We ran PET-OMAD-S (machine-learned potential) on Ti<sub>4</sub>ZnInO<sub>2</sub> (P-6m2) (biaxially strained by +1.2% in the (10-10) plane) and found that its ΔE vs. the undeformed cell is 3.389 meV per atom and its average in-plane stress (σ<sub>xx</sub> + σ<sub>yy</sub>)/2 (tensile > 0) is 3.103 GPa.
We ran mBEEF on GaBAs<sub>2</sub> (R3m) (biaxially strained by +1% in the (10-10) plane, cell otherwise fixed) and found that its ΔE vs. the undeformed cell is 4.377 meV per atom and its average in-plane stress (σ<sub>xx</sub> + σ<sub>yy</sub>)/2 (tensile > 0) is 2.439 GPa.
We ran DFT (LDA) on BiSbOS2 (P4/nmm) (+1.5% biaxial strain in the (001) plane) and found that its ΔE vs. the undeformed cell is 5.526 meV per atom and its average in-plane stress (σ<sub>xx</sub> + σ<sub>yy</sub>)/2 (tensile > 0) is 2.967 GPa.
When CaPdAg4 (F-43m) (-0.5% biaxial strain in the (111) plane) is calculated with SevenNet-l3i5 (machine-learned potential), the ΔE vs. the undeformed cell is 0.365 meV per atom and the average in-plane stress (σ<sub>xx</sub> + σ<sub>yy</sub>)/2 (tensile > 0) is -0.599 GPa.
When cubic perovskite rubidium magnesium chloride (biaxially strained by -1% in the (110) plane) is calculated with r2SCAN+D4, the ΔE vs. the undeformed cell is 1.186 meV per atom and the average in-plane stress (σ<sub>xx</sub> + σ<sub>yy</sub>)/2 (tensile > 0) is -0.779 GPa.
We ran DFT-PBEsol on chalcopyrite zinc silicon nitride (biaxially strained by -1% in the (001) plane) and found that its ΔE vs. the undeformed cell is 2.031 meV per atom and its average in-plane stress (σ<sub>xx</sub> + σ<sub>yy</sub>)/2 (tensile > 0) is -2.885 GPa.
When CdO (Fm-3m) (-0.8% biaxial strain in the (001) plane) is calculated with LAK, the ΔE vs. the undeformed cell is 1.371 meV per atom and the average in-plane stress (σ<sub>xx</sub> + σ<sub>yy</sub>)/2 (tensile > 0) is -1.742 GPa.
When ω-titanium (uniaxially strained by +1.5% along [0001]) is calculated with MEAM (force field), the ΔE vs. the undeformed cell is 2.082 meV per atom and the σ<sub>uniaxial</sub> (tensile > 0) is 2.483 GPa.
When strontium zinc oxide (R-3m) (biaxially strained by -2% in the (10-10) plane) is calculated with DFT-PBEsol, the ΔE vs. the undeformed cell is 6.589 meV per atom and the average in-plane stress (σ<sub>xx</sub> + σ<sub>yy</sub>)/2 (tensile > 0) is -2.872 GPa.
We ran DFT-r2SCAN on AlBAs2 (P-4m2) (-0.5% biaxial strain in the (001) plane) and found that its ΔE vs. the undeformed cell is 0.530 meV per atom and its average in-plane stress (σ<sub>xx</sub> + σ<sub>yy</sub>)/2 (tensile > 0) is -0.926 GPa.
When calcium zinc oxysulfide (P6<sub>3</sub>mc) (ε = +1.5% along [11-20], all other strain components zero) is calculated with DFT (LDA), the ΔE vs. the undeformed cell is 1.716 meV per atom and the σ<sub>uniaxial</sub> (tensile > 0) is 2.183 GPa.
When Cd<sub>6</sub>Zn<sub>2</sub>SSe<sub>7</sub> (P3m1) (biaxially strained by +4.5% in the (0001) plane, cell otherwise fixed) is calculated with Stillinger-Weber (force field), the ΔE vs. the undeformed cell is 44.63 meV per atom and the average in-plane stress (σ<sub>xx</sub> + σ<sub>yy</sub>)/2 (tensile > 0) is 5.648 GPa.